First-principles data

2H-WSe2 (P63/mmc) with P on 6.25% of the Se sites (2.0×10²¹ cm⁻³), bulk layered crystal, periodic array of neutral dopants, at the undoped r2SCAN+rVV10 lattice, no spin-orbit coupling | HSE06 on r2SCAN+rVV10 geometries (remark: this method missed its lab check) | optical effective mass along c (undoped host with as many holes in rigid bands): 1.50 m_e | optical effective mass perpendicular to c (undoped host with as many holes in rigid bands): 0.687 m_e